{"compound": "Al4 C1 S4", "space_group": "No. 36", "method": "LDA", "electron effective mass m* [mₑ]": 0.33}
{"compound": "cadmium zinc telluride CdZn₂Te₃", "space_group": "No. 9", "method": "GLLB-SC", "electron effective mass m* [mₑ]": 0.09}
{"compound": "barium strontium zirconium oxide Ba₅SrZrO₈", "space_group": "No. 71", "method": "SOGGA", "electron effective mass m* [mₑ]": 0.65}
{"compound": "magnesium lead mercury telluride Mg₂PbHgTe₄", "space_group": "No. 156", "method": "LDA", "electron effective mass m* [mₑ]": 0.14}